formula & space group & system & theory & remark & result \\
\hline
Sc$_4$BBr$_3$Cl$_2$ & P$\bar{1}$, #2 & point defect $\mathrm{S_{Br}}$ (site 1 of 2), 1 in 9 & PBEsol & - & electronic density of states near the Fermi level (within about 0.4 eV) 0.385 states/eV per atom \\
La$_2$PdZnO$_6$ & R$\bar{3}$, #148 & point defect $\mathrm{Pd_{La}}^{×}$, 30-atom cell & EV93 & - & total spin magnetic moment of the cell 1.007 μB; largest local spin magnetic moment μ$_{spin}$ 0.510 μB \\
W5Ir4Ni & P4/mmm & (110) surface, 5.8 Å film & PBEsol & - & work function φ 4.79 eV \\
MnFe$_2$Ni$_2$(0001) surface & R$\bar{3}$m, #166 & 12.0 Å film & BEEF-vdW & - & magnetic moment 2.05 μ_B/atom \\
ScZrTe(100) surface & P4/nmm, #129 & 12.2 Å film & vdW-DF & - & work function φ 2.98 eV \\
Zr$_2$N$_2$O & I4/mmm, #139 & - & SevenNet-0 (machine-learned potential) & - & average volume per atom 18.3 Å³ per atom \\
Hf$_2$IrAl$_8$ & P4/mmm, #123 & - & HSE06 & - & electronic density of states near the Fermi level (within about 0.4 eV) 0.302 states/eV per atom \\
ScPd$_{14}$Zn & P4/mmm, #123 & point defect $\mathrm{Zn_{Pd}}^{×}$ (site 3 of 5), 32-atom cell & PBEsol & - & electronic density of states near the Fermi level (within about 0.4 eV) 1.044 states/eV per atom \\
Ta4Nb3N7 & P-6m2 & - & MACE-MPA-0 (machine-learned potential) & - & enthalpy of formation -1.09 eV per atom \\
RbCrVCl$_6$(11$\bar{2}$0) surface & P312, #149 & 9.3 Å film & r2SCAN & - & CBM depth below vacuum 5.17 eV \\
In$_2$Ga$_3$Al$_2$Sb$_7$ & Imm2, #44 & point defect $\mathrm{Al_{i}}^{×}$, 28-atom cell, from the pure elements & HSE06 & doubtful: it includes the strain energy of another functional's geometry & E$_f$ 2.59 eV \\
ScPtNiSn(110) surface & F$\bar{4}$3m, #216 & 6.8 Å film & PET-OMat-S (machine-learned potential) & - & surface energy 1.02 J/m² \\
Sr$_3$CuPtO$_6$ & C2/c, #15 & point defect $\mathrm{In_{Pt}}$, 1 in 4 & r2SCAN & not the ground state & unit-cell parameter a 9.392 Å; cell length b 9.822 Å; lattice parameter c 6.706 Å; doped-site bond distance d$_{avg}$, averaged over the 6 nearest neighbours 2.158 Å; relative change in volume per atom 1.580 % \\
VMo$_3$ & - & (010) thin film, about 9 Å thick ({110} on the underlying cubic axes), with Nb for the outermost V & PBEsol & - & mean nearest-neighbor separation 2.640 Å; z$_{max}$ − z$_{min}$ of the atomic positions 6.711 Å; first-neighbor distance from a substitutional site to the film's host atoms 2.726 Å \\
Pt$_5$ZnAs & P4/mmm, #123 & point defect $\mathrm{Pt_{i}}^{×}$, 28-atom cell & r2SCAN & - & electronic density of states near the Fermi level (within about 0.4 eV) 0.490 states/eV per atom \\
Ba2PtAs2 & C2/m & - & PET-OMat-S (machine-learned potential) & - & average volume per atom 29.6 Å³ per atom \\
NbW2S3Te3 & Cm & As substituting for S (site 2 of 3), 1 in 9 & PET-OMAD-S (machine-learned potential) & doubtful: it includes the strain energy of another functional's geometry & ΔE$_{sub}$ 1.74 eV \\
Sc$_3$Se & - & (001) thin film, about 8 Å thick, with Al for the outermost Sc & mBEEF & - & electronic density of states near the Fermi level (within about 0.2 eV) 0.643 states/eV per atom \\
La2NiS & Cmcm & - & SevenNet-0 (machine-learned potential) & - & enthalpy of formation -1.16 eV per atom \\
CaSb$_2$F$_{12}$ & - & 2D sheet & LDA & - & VBM depth below vacuum 11.02 eV \\
ordered In$_{0.375}$Ga$_{0.625}$Se & P3m1, #156 & point defect $\mathrm{Sn_{Ga}}$ (site 4 of 5), 1 in 15 & r2SCAN+rVV10 & doubtful & calculated largest gap near E$_F$ 0.647 eV \\
Sc$_2$FeCo$_3$ & P6$_3$/mmc, #194 & - & HSE06 & - & electronic density of states near the Fermi level (within about 0.4 eV) 0.431 states/eV per atom; near-E$_F$ spin polarization -23.65 %; largest local spin magnetic moment μ$_{spin}$ 2.945 μB \\
ScBi3S6 & P21/m & - & PBEsol & - & CBM effective mass 0.40 mₑ \\
MgSnCoF$_6$(11$\bar{2}$0) surface & P312, #149 & 10.6 Å film & r2SCAN+rVV10 & - & magnetic moment 0.33 μ_B/atom \\